First-principles data

DFT-r2SCAN run on ScSeCl (Pmmn), temperature: 600, doping: 21 finished: conductivity mass with 10²¹ electrons per cm³ at 600 K = 1.54 mₑ, complexity factor with 10²¹ electrons per cm³ at 600 K = 3.0, peak power factor with electrons at 600 K for 10 fs along the best axis = 75.7 μW/(cm K²), conductivity mass with 10²¹ holes per cm³ at 600 K = 0.90 mₑ, complexity factor with 10²¹ holes per cm³ at 600 K = 0.4, peak power factor with holes at 600 K for 10 fs along the best axis = 31.1 μW/(cm K²)
DFT-r2SCAN run on Cl6PdTl2 (No. 225), temperature: 600, doping: 21 finished: conductivity mass with 10²¹ electrons per cm³ at 600 K = 1.02 mₑ, complexity factor with 10²¹ electrons per cm³ at 600 K = 1.5, peak power factor with electrons at 600 K for 10 fs along the best axis = 22.4 μW/(cm K²), conductivity mass with 10²¹ holes per cm³ at 600 K = 2.45 mₑ, complexity factor with 10²¹ holes per cm³ at 600 K = 4.4, peak power factor with holes at 600 K for 10 fs along the best axis = 64.8 μW/(cm K²)
r²SCAN with spin-orbit coupling run on Fe3S4Se2 (No. 14), temperature: 600, doping: 21 finished: conductivity mass with 10²¹ electrons per cm³ at 600 K = 2.18 mₑ, peak power factor with electrons at 600 K for 10 fs = 60.3 μW/(cm K²), peak power factor with electrons at 600 K for 10 fs along the best axis = 70.8 μW/(cm K²), conductivity mass with 10²¹ holes per cm³ at 600 K = 2.78 mₑ, peak power factor with holes at 600 K for 10 fs = 33.1 μW/(cm K²), peak power factor with holes at 600 K for 10 fs along the best axis = 34.9 μW/(cm K²)
DFT-r2SCAN run on dipotassium diselenide (KSe) (No. 71), temperature: 600, doping: 21 finished: conductivity mass with 10²¹ electrons per cm³ at 600 K = 0.63 mₑ, complexity factor with 10²¹ electrons per cm³ at 600 K = 5.6, peak power factor with electrons at 600 K for 10 fs along the best axis = 167.1 μW/(cm K²), conductivity mass with 10²¹ holes per cm³ at 600 K = 2.49 mₑ, complexity factor with 10²¹ holes per cm³ at 600 K = 0.7, peak power factor with holes at 600 K for 10 fs along the best axis = 21.6 μW/(cm K²)
DFT-r2SCAN run on NbTe4Tl3 (No. 217), temperature: 600, doping: 21 finished: conductivity mass with 10²¹ electrons per cm³ at 600 K = 1.18 mₑ, complexity factor with 10²¹ electrons per cm³ at 600 K = 4.0, peak power factor with electrons at 600 K for 10 fs along the best axis = 52.0 μW/(cm K²), conductivity mass with 10²¹ holes per cm³ at 600 K = 0.84 mₑ, complexity factor with 10²¹ holes per cm³ at 600 K = 4.9, peak power factor with holes at 600 K for 10 fs along the best axis = 57.1 μW/(cm K²)
DFT-r2SCAN run on AgCu3TiSe4 (P-43m), temperature: 600, doping: 21 finished: conductivity mass with 10²¹ electrons per cm³ at 600 K = 3.95 mₑ, complexity factor with 10²¹ electrons per cm³ at 600 K = 1.6, peak power factor with electrons at 600 K for 10 fs along the best axis = 32.7 μW/(cm K²), conductivity mass with 10²¹ holes per cm³ at 600 K = 1.40 mₑ, complexity factor with 10²¹ holes per cm³ at 600 K = 3.4, peak power factor with holes at 600 K for 10 fs along the best axis = 48.6 μW/(cm K²)
DFT-r2SCAN run on Hf2Ni2S3Se (No. 156), temperature: 600, doping: 21 finished: conductivity mass with 10²¹ electrons per cm³ at 600 K = 1.30 mₑ, complexity factor with 10²¹ electrons per cm³ at 600 K = 4.7, peak power factor with electrons at 600 K for 10 fs along the best axis = 70.6 μW/(cm K²), conductivity mass with 10²¹ holes per cm³ at 600 K = 0.79 mₑ, complexity factor with 10²¹ holes per cm³ at 600 K = 0.6, peak power factor with holes at 600 K for 10 fs along the best axis = 14.1 μW/(cm K²)
DFT-r2SCAN run on ClSSc (No. 59), temperature: 600, doping: 21 finished: conductivity mass with 10²¹ electrons per cm³ at 600 K = 1.73 mₑ, complexity factor with 10²¹ electrons per cm³ at 600 K = 3.6, peak power factor with electrons at 600 K for 10 fs along the best axis = 91.0 μW/(cm K²), conductivity mass with 10²¹ holes per cm³ at 600 K = 1.06 mₑ, complexity factor with 10²¹ holes per cm³ at 600 K = 1.2, peak power factor with holes at 600 K for 10 fs along the best axis = 30.4 μW/(cm K²)
DFT-r2SCAN run on Li3RbSe4Ti (No. 215), temperature: 600, doping: 21 finished: conductivity mass with 10²¹ electrons per cm³ at 600 K = 3.71 mₑ, complexity factor with 10²¹ electrons per cm³ at 600 K = 1.0, peak power factor with electrons at 600 K for 10 fs along the best axis = 21.7 μW/(cm K²), conductivity mass with 10²¹ holes per cm³ at 600 K = 3.03 mₑ, complexity factor with 10²¹ holes per cm³ at 600 K = 1.3, peak power factor with holes at 600 K for 10 fs along the best axis = 26.4 μW/(cm K²)
DFT-r2SCAN run on NbSe4Tl3 (No. 217), temperature: 600, doping: 21 finished: conductivity mass with 10²¹ electrons per cm³ at 600 K = 1.79 mₑ, complexity factor with 10²¹ electrons per cm³ at 600 K = 2.4, peak power factor with electrons at 600 K for 10 fs along the best axis = 38.2 μW/(cm K²), conductivity mass with 10²¹ holes per cm³ at 600 K = 1.01 mₑ, complexity factor with 10²¹ holes per cm³ at 600 K = 3.7, peak power factor with holes at 600 K for 10 fs along the best axis = 49.7 μW/(cm K²)
DFT-r2SCAN run on alpha-palladium dichloride, temperature: 600, doping: 21 finished: conductivity mass with 10²¹ electrons per cm³ at 600 K = 1.22 mₑ, complexity factor with 10²¹ electrons per cm³ at 600 K = 3.6, peak power factor with electrons at 600 K for 10 fs along the best axis = 116.4 μW/(cm K²), conductivity mass with 10²¹ holes per cm³ at 600 K = 3.64 mₑ, complexity factor with 10²¹ holes per cm³ at 600 K = 2.1, peak power factor with holes at 600 K for 10 fs along the best axis = 61.2 μW/(cm K²)